When CoGa4Ni2 in #139 is calculated with r²SCAN, the modulus of the nickel nuclear quadrupole coupling e²Qq/h is 3.01 MHz, the max. NQR freq. (Ni) is 1.69 MHz, the main component V_zz of the EFG tensor at Ga is 8.37 ×10²¹ V/m², the η of the EFG at Ga is 0.26, the modulus of the gallium nuclear quadrupole coupling e²Qq/h is 34.6 MHz and the max. NQR freq. (Ga) is 17.5 MHz.
When Sr2Mg in I4/mmm is calculated with r²SCAN, the modulus of the magnesium nuclear quadrupole coupling e²Qq/h is 0.879 MHz and the max. NQR freq. (Mg) is 0.264 MHz.
We ran r²SCAN on CrNb2Te4 in C2/m and found that its modulus of the niobium nuclear quadrupole coupling e²Qq/h is 24.9 MHz and its max. NQR freq. (Nb) is 4.14 MHz.
When AgCuPd2 in #123 is calculated with r²SCAN, the modulus of the copper nuclear quadrupole coupling e²Qq/h is 5.50 MHz, the max. NQR freq. (Cu) is 2.75 MHz, the main component V_zz of the EFG tensor at Ag is -1.30 ×10²¹ V/m² and the η of the EFG at Ag is 0.00.
We ran r²SCAN on CrMo3Zr2 in #166 and found that its modulus of the molybdenum nuclear quadrupole coupling e²Qq/h is 2.51 MHz, its max. NQR freq. (Mo) is 0.716 MHz, its main component V_zz of the EFG tensor at Cr is -1.44 ×10²¹ V/m², its η of the EFG at Cr is 0.00, its modulus of the chromium nuclear quadrupole coupling e²Qq/h is 5.24 MHz and its max. NQR freq. (Cr) is 2.62 MHz.
We ran r²SCAN on BaCu2Sn in #194 and found that its modulus of the copper nuclear quadrupole coupling e²Qq/h is 32.3 MHz and its max. NQR freq. (Cu) is 16.1 MHz.
We ran r²SCAN on CaGaZn in #12 and found that its modulus of the zinc nuclear quadrupole coupling e²Qq/h is 12.8 MHz, its max. NQR freq. (Zn) is 3.82 MHz, its main component V_zz of the EFG tensor at Ga is 5.77 ×10²¹ V/m², its η of the EFG at Ga is 0.28, its modulus of the gallium nuclear quadrupole coupling e²Qq/h is 23.8 MHz and its max. NQR freq. (Ga) is 12.1 MHz.
We ran r²SCAN on F7Rb2Th in #15 and found that its modulus of the thorium nuclear quadrupole coupling e²Qq/h is 3073 MHz and its max. NQR freq. (Th) is 837 MHz.